Simulation summary

## monoclinic ZrO2, space group P21/c, with Gd on 6.25% and Ta on 6.25% of cation sites, stress-free, one quasi-random Zr28Gd2Ta2O64 cell
r2SCAN+rVV10 results
⟨ε^S⟩, static relative permittivity: 20.4
smallest eigenvalue of the static εr tensor at zero strain change: 16.4
middle eigenvalue of the static dielectric tensor at fixed strain: 21.6
highest principal static k value at fixed strain: 23.2

## SrTiO3 perovskite (2 Ga_Ti + 1 O vacancy per 8 f.u.), lowest arrangement found, stress-free, space group Pmm2, pseudocubic axes a ≤ b ≤ c, single domain at 0 K and fixed strain
DFT-LDA results
remark: the same calculation in r2SCAN+rVV10 missed its lab check; functionals disagree over twofold along one direction; the cell is polar, so this may be a frozen ferroelectric's response; omits the quantum motion that keeps real SrTiO3 non-polar
average static permittivity ⟨εs⟩: 131
εs along a: 86.5
zero-frequency dielectric constant for E ∥ b: 91.6
total (ionic + electronic) dielectric constant in the c direction: 215

## monoclinic Hf0.25Zr0.75O2, space group P21/c, with Ce substituted on 3.12% of the cation sublattice, stress-free, one quasi-random Zr24Hf7CeO64 cell
DFT (PBEsol) results
⟨ε^S⟩, static relative permittivity: 20.5
smallest eigenvalue of the static εr tensor at zero strain change: 16.9
middle eigenvalue of the static dielectric tensor at fixed strain: 21.3
highest principal static k value at fixed strain: 23.4

## vacancy-compensated Mg-doped Pca2₁ ZrO2, Mg on 3.12% of cation sites and vacancies on 1.56% of O sites, (001) film at -2% biaxial strain, one quasi-random Zr31MgO63 cell
r2SCAN meta-GGA results
remark: not checked against measurements
⟨ε^S⟩, static relative permittivity: 24.1
low-frequency dielectric constant along the growth direction at constant strain: 27.6
tr(ε∞)/3: 4.97
static k value along the long a-axis at fixed strain: 20.3
ε22(0), electronic plus ionic, at fixed strain: 24.4
low-frequency dielectric constant along [001], the polar axis, at constant strain: 27.6

## Al/Nb co-doped tetragonal HfO2 (P42/nmc) with 6.25% Al and 6.25% Nb on the cation sites, clamped to the polar phase's (001) plane at +2% biaxial strain, in its own lowest orientation, one quasi-random Hf28Al2Nb2O64 cell
r2SCAN meta-GGA results
remark: the same calculation in r2SCAN+rVV10 missed its lab check; the tetragonal cell is distorted, and is tetragonal only on average
⟨ε^S⟩, static relative permittivity: 22.5
ε⊥ at constant strain (4-fold axis in-plane): 25.5
smallest eigenvalue of the static εr tensor at zero strain change: 16.6
middle eigenvalue of the static dielectric tensor at fixed strain: 22.9
highest principal static k value at fixed strain: 27.9

## La/Nb co-doped tetragonal HfO2 (P42/nmc) with 6.25% La and 6.25% Nb on the cation sites, clamped to the polar phase's (001) plane at 0% biaxial strain, in its own lowest orientation, one quasi-random Hf28La2Nb2O64 cell
r2SCAN+rVV10 results
remark: this method missed its lab check; the tetragonal cell is distorted, and is tetragonal only on average
⟨ε^S⟩, static relative permittivity: 65.9
ε⊥ at constant strain (4-fold axis in-plane): 94.2
smallest eigenvalue of the static εr tensor at zero strain change: 19.9
middle eigenvalue of the static dielectric tensor at fixed strain: 54.2
highest principal static k value at fixed strain: 123.8

## anatase TiO2 co-doped with 1 Dy and 1 Ta on Ti sites per 8 formula units, lowest arrangement found, stress-free, space group Cm, the ideal anatase cell's axes a ≤ b, single domain at 0 K and fixed strain
DFT-LDA results
remark: the same calculation in r2SCAN+rVV10 missed its lab check; a very soft mode makes the permittivity uncertain along one axis; functionals disagree on whether it's polar; the cell is polar, so this may be a frozen ferroelectric's response
average static permittivity ⟨εs⟩: 65.9
εs along a: 48.8
zero-frequency dielectric constant for E ∥ b: 127
total (ionic + electronic) dielectric constant in the c direction: 21.7

## rutile TiO2, (001) film strained 50% of the way to the lattice of RhO2, space group P42/mnm, the ideal rutile cell's axes a ≤ b, single domain at 0 K and fixed strain
DFT (PBEsol) results
remark: the same calculation in r2SCAN+rVV10 missed its lab check; functionals disagree over twofold along one direction; undoped rutile TiO2 comes out much too soft
average static permittivity ⟨εs⟩: 355
static k value in the film thickness direction: 570
εs along a: 250
zero-frequency dielectric constant for E ∥ b: 250
total (ionic + electronic) dielectric constant in the c direction: 570

## Hf0.5Zr0.5O2 with the tetragonal P42/nmc structure, clamped to the polar phase's (111) plane at -1% biaxial strain, in its own lowest orientation, one quasi-random Hf16Zr16O64 cell
r2SCAN+rVV10 results
remark: this method missed its lab check; functionals disagree widely
⟨ε^S⟩, static relative permittivity: 70.2
out-of-plane static dielectric constant (constant strain, fourfold axis ~55° from the surface normal): 104.0
smallest eigenvalue of the static εr tensor at zero strain change: 17.6
middle eigenvalue of the static dielectric tensor at fixed strain: 51.2
highest principal static k value at fixed strain: 141.8

## monoclinic (P21/c) ZrO2 with La on 3.12% of the cation sites and Cl on 1.56% of the anion sites, stress-free, one quasi-random Zr31LaO63Cl cell
DFT-LDA results
⟨ε^S⟩, static relative permittivity: 20.2
smallest eigenvalue of the static εr tensor at zero strain change: 16.6
middle eigenvalue of the static dielectric tensor at fixed strain: 20.7
highest principal static k value at fixed strain: 23.1

## Hf0.5Zr0.5O2 in the monoclinic P21/c structure, Sn content 6.25% of cation sites, uncompensated oxygen-vacancy content 1.56% of oxygen sites, stress-free, one quasi-random Hf15Zr15Sn2O63 cell
r2SCAN+rVV10 results
remark: not checked against measurements
⟨ε^S⟩, static relative permittivity: 19.2
tr(ε∞)/3: 4.84
smallest eigenvalue of the static εr tensor at zero strain change: 15.7
middle eigenvalue of the static dielectric tensor at fixed strain: 20.0
highest principal static k value at fixed strain: 21.8

## perovskite superlattice with SrTiO3 and CaTiO3 layered parallel to the (001) plane, 1 and 1 cation planes in turn, stress-free, space group Pmc21, pseudocubic axes a ≤ b, single domain at 0 K and fixed strain
DFT-LDA results
remark: the same calculation in r2SCAN+rVV10 missed its lab check; the cell is polar, so this may be a frozen ferroelectric's response; omits the quantum motion that keeps real SrTiO3 non-polar
average static permittivity ⟨εs⟩: 163
static dielectric constant along the stacking direction: 221
εs along a: 135
zero-frequency dielectric constant for E ∥ b: 135
total (ionic + electronic) dielectric constant in the c direction: 221

## rutile TiO2 with 2 Y for Ti and 2 Cl for O in 8 formula units, lowest arrangement found, stress-free, space group Imma, the ideal rutile cell's axes a ≤ b, single domain at 0 K and fixed strain
DFT-LDA results
remark: the same calculation in r2SCAN+rVV10 missed its lab check; undoped rutile TiO2 comes out much too soft
average static permittivity ⟨εs⟩: 48.8
εs along a: 54.9
zero-frequency dielectric constant for E ∥ b: 54.9
total (ionic + electronic) dielectric constant in the c direction: 36.6

## vacancy-compensated Er-doped Pca2₁ ZrO2, Er on 6.25% of cation sites and vacancies on 1.56% of O sites, (111) film at 0% biaxial strain, one quasi-random Zr30Er2O63 cell
r2SCAN meta-GGA results
remark: not checked against measurements
⟨ε^S⟩, static relative permittivity: 26.0
low-frequency dielectric constant along the growth direction at constant strain: 25.7
tr(ε∞)/3: 4.95
static k value along the long a-axis at fixed strain: 21.6
ε22(0), electronic plus ionic, at fixed strain: 27.4
low-frequency dielectric constant along [001], the polar axis, at constant strain: 28.9

## monoclinic (P21/c) ZrO2 with Ce on 3.12% of the cation sites, stress-free, one quasi-random Zr31CeO64 cell
HSE06 hybrid DFT results
⟨ε^S⟩, static relative permittivity: 19.6
smallest eigenvalue of the static εr tensor at zero strain change: 16.7
middle eigenvalue of the static dielectric tensor at fixed strain: 20.3
highest principal static k value at fixed strain: 22.0

## monoclinic Hf0.5Zr0.5O2, space group P21/c, with Si substituted on 6.25% of the cation sublattice, stress-free, one quasi-random Hf15Zr15Si2O64 cell
HSE06 hybrid DFT results
⟨ε^S⟩, static relative permittivity: 17.7
smallest eigenvalue of the static εr tensor at zero strain change: 15.2
middle eigenvalue of the static dielectric tensor at fixed strain: 17.9
highest principal static k value at fixed strain: 19.9

## vacancy-compensated B-doped Hf0.5Zr0.5O2 (monoclinic, P21/c) with 6.25% B on cation sites and 1.56% vacancies on O sites, stress-free, one quasi-random Hf15Zr15B2O63 cell
DFT (PBEsol) results
⟨ε^S⟩, static relative permittivity: 18.4
smallest eigenvalue of the static εr tensor at zero strain change: 15.9
middle eigenvalue of the static dielectric tensor at fixed strain: 19.1
highest principal static k value at fixed strain: 20.4

## vanadium and nitrogen co-doped monoclinic HfO2 (P21/c) with cation-site and anion-site dopant fractions of 6.25% and 3.12% respectively, stress-free, one quasi-random Hf30V2O62N2 cell
HSE06 hybrid DFT results
⟨ε^S⟩, static relative permittivity: 17.9
smallest eigenvalue of the static εr tensor at zero strain change: 15.7
middle eigenvalue of the static dielectric tensor at fixed strain: 18.9
highest principal static k value at fixed strain: 19.2

## polar o-phase (Pca21) ZrO2 containing uncompensated O vacancies at a site concentration of 4.69%, stress-free, Zr32O61 cell
r2SCAN meta-GGA results
remark: not checked against measurements
⟨ε^S⟩, static relative permittivity: 25.7
tr(ε∞)/3: 5.73
static k value along the long a-axis at fixed strain: 22.5
ε22(0), electronic plus ionic, at fixed strain: 27.5
low-frequency dielectric constant along [001], the polar axis, at constant strain: 27.2

## Si-doped tetragonal ZrO2 (P42/nmc) with 6.25% of the cation sites substituted, clamped to the polar phase's (111) plane at +3% biaxial strain, in its own lowest orientation, one quasi-random Zr30Si2O64 cell
r2SCAN+rVV10 results
remark: this method missed its lab check; the tetragonal cell is distorted, and is tetragonal only on average
⟨ε^S⟩, static relative permittivity: 29.1
out-of-plane static dielectric constant (constant strain, fourfold axis ~55° from the surface normal): 22.9
smallest eigenvalue of the static εr tensor at zero strain change: 20.8
middle eigenvalue of the static dielectric tensor at fixed strain: 26.3
highest principal static k value at fixed strain: 40.1

## polar orthorhombic (Pca21) HfO2 with Ce on 6.25% of the cation sites, (001) film at -1% biaxial strain, one quasi-random Hf30Ce2O64 cell
r2SCAN meta-GGA results
remark: not checked against measurements
⟨ε^S⟩, static relative permittivity: 21.9
low-frequency dielectric constant along the growth direction at constant strain: 23.0
tr(ε∞)/3: 4.86
static k value along the long a-axis at fixed strain: 19.5
ε22(0), electronic plus ionic, at fixed strain: 23.4
low-frequency dielectric constant along [001], the polar axis, at constant strain: 23.0

## 8-formula-unit SrTiO3 perovskite supercell with 4 Ca substituted for Sr, one quasi-random cell, (110) film at +2% biaxial strain, space group P1, pseudocubic axes a ≤ b, single domain at 0 K and fixed strain
r2SCAN+rVV10 with PBEsol's Born charges and ε∞ results
remark: this method missed its lab check; the perovskite cell's tilts and polarity may come from its cation order; for one orientation of the dopants; the cell is polar, so this may be a frozen ferroelectric's response; omits the quantum motion that keeps real SrTiO3 non-polar
average static permittivity ⟨εs⟩: 111
static k value in the film thickness direction: 95.5
εs along a: 150
zero-frequency dielectric constant for E ∥ b: 43.3
total (ionic + electronic) dielectric constant in the c direction: 141

## Ruddlesden-Popper form of Sr3Hf2O7, (001) film at -2% biaxial strain, space group C2/c, the ideal Ruddlesden-Popper cell's axes a ≤ b, single domain at 0 K and fixed strain
DFT (PBEsol) results
remark: not checked against measurements
average static permittivity ⟨εs⟩: 26.6
static k value in the film thickness direction: 17.6
εs along a: 31.0
zero-frequency dielectric constant for E ∥ b: 31.0
total (ionic + electronic) dielectric constant in the c direction: 17.6

## Sc-doped rutile TiO2 with 2 Sc replacing Ti and 1 O vacancy per 8 formula units, lowest arrangement found, (101) film clamped to the lattice of RuO2, space group P1, the ideal rutile cell's axes, single domain at 0 K and fixed strain
DFT (PBEsol) results
remark: the same calculation in r2SCAN+rVV10 missed its lab check; undoped rutile TiO2 comes out much too soft
average static permittivity ⟨εs⟩: 38.2
static k value in the film thickness direction: 45.1
εs along a: 37.3
zero-frequency dielectric constant for E ∥ b: 34.8
total (ionic + electronic) dielectric constant in the c direction: 42.4

## P42/nmc tetragonal Hf0.5Zr0.5O2, Ca on 6.25% of cation sites, compensating O vacancies on 3.12% of O sites, clamped to the polar phase's (001) plane at 0% biaxial strain, in its own lowest orientation, one quasi-random Hf15Zr15Ca2O62 cell
DFT-LDA results
remark: the same calculation in r2SCAN+rVV10 missed its lab check; the tetragonal cell is distorted, and is tetragonal only on average
⟨ε^S⟩, static relative permittivity: 30.8
ε⊥ at constant strain (4-fold axis in-plane): 33.7
smallest eigenvalue of the static εr tensor at zero strain change: 24.8
middle eigenvalue of the static dielectric tensor at fixed strain: 29.1
highest principal static k value at fixed strain: 38.7

## cation-codoped polar orthorhombic ZrO2 containing Mg (3.12% of cation sites) and Ta (6.25% of cation sites), stress-free, one quasi-random Zr29Ta2MgO64 cell
DFT (PBEsol) results
⟨ε^S⟩, static relative permittivity: 26.6
static k value along the long a-axis at fixed strain: 22.9
ε22(0), electronic plus ionic, at fixed strain: 29.3
low-frequency dielectric constant along [001], the polar axis, at constant strain: 27.6

## rutile cell of 16 TiO2 formula units with 1 Ti replaced with Sr and 2 H inserted interstitially, lowest arrangement found, stress-free, space group P1, the ideal rutile cell's axes a ≤ b, single domain at 0 K and fixed strain
DFT-LDA results
remark: the same calculation in r2SCAN+rVV10 missed its lab check; the rutile cell can't hold a distortion that may lower it; undoped rutile TiO2 comes out much too soft
average static permittivity ⟨εs⟩: 110
εs along a: 97.7
zero-frequency dielectric constant for E ∥ b: 93.2
total (ionic + electronic) dielectric constant in the c direction: 138

## rutile TiO2 supercell (8 formula units) with 2 Sc substituting for Ti and 2 F for O, lowest arrangement found, stress-free, space group P1, the ideal rutile cell's axes a ≤ b, single domain at 0 K and fixed strain
DFT-LDA results
remark: the same calculation in r2SCAN+rVV10 missed its lab check; the cell is polar, so this may be a frozen ferroelectric's response; undoped rutile TiO2 comes out much too soft
average static permittivity ⟨εs⟩: 58.6
εs along a: 65.2
zero-frequency dielectric constant for E ∥ b: 65.3
total (ionic + electronic) dielectric constant in the c direction: 45.4

## monoclinic HfO2, space group P21/c, with Ti substituted on 6.25% of the cation sublattice, clamped to the polar phase's (111) plane at -3% biaxial strain, in its own lowest orientation, one quasi-random Hf30Ti2O64 cell
r2SCAN meta-GGA results
remark: not checked against measurements; the monoclinic phase is strongly distorted
⟨ε^S⟩, static relative permittivity: 20.7
clamped out-of-plane static permittivity, long axis ≈55° and twofold axis ≈55° from the film normal, normal within its acute angle: 19.5
tr(ε∞)/3: 4.65
smallest eigenvalue of the static εr tensor at zero strain change: 14.9
middle eigenvalue of the static dielectric tensor at fixed strain: 20.1
highest principal static k value at fixed strain: 27.1

## anatase TiO2 with 1 Er for Ti and 1 interstitial H in 8 formula units, lowest arrangement found, stress-free, space group Cm, the ideal anatase cell's axes a ≤ b, single domain at 0 K and fixed strain
r2SCAN+rVV10 with PBEsol's Born charges and ε∞ results
remark: this method missed its lab check; functionals disagree over twofold along one direction; functionals disagree on whether it's polar; the cell is polar, so this may be a frozen ferroelectric's response
average static permittivity ⟨εs⟩: 58.7
εs along a: 44.1
zero-frequency dielectric constant for E ∥ b: 109
total (ionic + electronic) dielectric constant in the c direction: 23.5

## periodically repeated stack of (001)-oriented TiO2 and GeO2 layers on a common anatase lattice, 3 and 1 cation planes in turn, stress-free, space group P-4m2, the ideal anatase cell's axes a ≤ b, single domain at 0 K and fixed strain
DFT-LDA results
remark: the same calculation in r2SCAN+rVV10 missed its lab check
average static permittivity ⟨εs⟩: 26.5
static dielectric constant along the stacking direction: 17.4
εs along a: 31.0
zero-frequency dielectric constant for E ∥ b: 31.0
total (ionic + electronic) dielectric constant in the c direction: 17.4

## (110) SrO/BaO superlattice in the rock-salt structure, 2 and 2 cation planes in turn, stress-free, space group Pmmn, pseudocubic axes a ≤ b, single domain at 0 K and fixed strain
DFT-LDA results
remark: not checked against measurements
average static permittivity ⟨εs⟩: 41.0
static dielectric constant along the stacking direction: 32.2
εs along a: 42.5
zero-frequency dielectric constant for E ∥ b: 42.5
total (ionic + electronic) dielectric constant in the c direction: 37.9